Computed values

Compound, Symmetry, Case, Theory, Remark, Result
TaW2SnS8, Cm, "two-dimensional structure, 2 layers", rVV10, -, density of states within about 0.2 eV of the Fermi level 0.366 states/eV per atom
Ti5MoCu2, I4/mmm, -, DFT-PBEsol, -, density of states within about 0.2 eV of the Fermi level 1.306 states/eV per atom; shear modulus (Hill average) 39.42 GPa; Young's modulus (Hill average) 108.3 GPa; elastic constant C11 214.8 GPa; elastic constant C12 101.5 GPa; elastic constant C13 121.0 GPa
NbCo4Al5, P4/mmm, "(110) surface, 4.0 Å film", DFT-r2SCAN, doubtful, density of states within about 0.2 eV of the Fermi level 0.859 states/eV per atom
Ti6CSb2, Fm-3m, -, HSE12s, -, density of states within about 0.2 eV of the Fermi level 0.776 states/eV per atom
CaZrIr2, P4/mmm, -, HSE03, -, density of states within about 0.2 eV of the Fermi level 0.316 states/eV per atom; mean Fermi velocity 6.702 10⁵ m/s
ScHf4N4, I4/m, -, OFR2, -, density of states within about 0.2 eV of the Fermi level 0.339 states/eV per atom
Ir2Rh, Immm, -, DFT-r2SCAN, -, density of states within about 0.2 eV of the Fermi level 0.936 states/eV per atom; mean Fermi velocity 5.721 10⁵ m/s
TaVMo, P4/nmm, "(100)-oriented surface, 6.2 Å film", DFT-HSE06, -, density of states within about 0.2 eV of the Fermi level 0.556 states/eV per atom
NaZr2AsTe2, R-3m, -, DFT-PBEsol, -, density of states within about 0.2 eV of the Fermi level 0.297 states/eV per atom; shear modulus (Hill average) 30.88 GPa; Young's modulus (Hill average) 78.38 GPa; elastic constant C11 104.0 GPa; elastic constant C12 36.96 GPa; elastic constant C13 36.97 GPa
ZrTiAs2Te2, Imm2, "(100) surface, 7.2 Å film", TM, -, density of states within about 0.2 eV of the Fermi level 0.493 states/eV per atom
TiIn2, Cmmm, "(010)-oriented surface, 13.1 Å film", DFT-r2SCAN, -, density of states within about 0.2 eV of the Fermi level 0.461 states/eV per atom
SrTiSb2, R-3m, -, WC, -, density of states within about 0.2 eV of the Fermi level 0.405 states/eV per atom; mean Fermi velocity 3.765 10⁵ m/s
CaZn2GaAl, Imm2, "(100) surface, 6.1 Å film", DFT-r2SCAN, -, density of states within about 0.2 eV of the Fermi level 0.524 states/eV per atom
hcp Ni, P63/mmc, "(11-20) surface, 4.9 Å film", DFT (LDA), -, density of states within about 0.2 eV of the Fermi level 2.122 states/eV per atom; spin polarisation near the Fermi level -86.01 %; largest spin moment on one atom 0.719 μB
La2Rh2Pd, Immm, "(100)-oriented surface, 4.6 Å film", DFT-r2SCAN, -, density of states within about 0.2 eV of the Fermi level 0.501 states/eV per atom
Ag2Sn, -, "(100) thin film, about 7 Å thick, with In for the outermost Sn", N12, doubtful, density of states within about 0.2 eV of the Fermi level 0.391 states/eV per atom
LaPdGaAl2, Imm2, "(010)-oriented surface, 8.7 Å film", r2SCAN+SOC, -, density of states within about 0.2 eV of the Fermi level 0.622 states/eV per atom
Ca2Zn3Al, Cm, "(010)-oriented surface, 6.7 Å film", DFT-PBEsol, -, density of states within about 0.2 eV of the Fermi level 0.658 states/eV per atom
Ni3ZnAl2, P4/mmm, "(110)-oriented surface, 6.1 Å film", r2SCAN+rVV10, -, density of states within about 0.2 eV of the Fermi level 0.411 states/eV per atom
YAu2Ga2, P4/nmm, "(100)-oriented surface, 8.5 Å film", DFT-r2SCAN, "doubtful: the cells may differ in a second way, such as a distortion that only some of them made, so their differences needn't come from the stated change", density of states within about 0.2 eV of the Fermi level 0.391 states/eV per atom
CaYRhGa, Amm2, -, DFT-r2SCAN, -, density of states within about 0.2 eV of the Fermi level 0.654 states/eV per atom; mean Fermi velocity 3.837 10⁵ m/s
TaW2Mo8, C2/m, "(110)-oriented surface, 4.1 Å film", DFT-HSE06, -, density of states within about 0.2 eV of the Fermi level 0.561 states/eV per atom
TiHg, P4/mmm, -, DFT-HSE06, -, density of states within about 0.2 eV of the Fermi level 0.490 states/eV per atom; spin polarisation near the Fermi level 16.48 %; largest spin moment on one atom 1.049 μB
Mn4CoAl5, P4/mmm, "(110) surface, 3.9 Å film", DFT-r2SCAN, -, density of states within about 0.2 eV of the Fermi level 0.560 states/eV per atom; spin polarisation near the Fermi level -37.55 %; largest spin moment on one atom 3.898 μB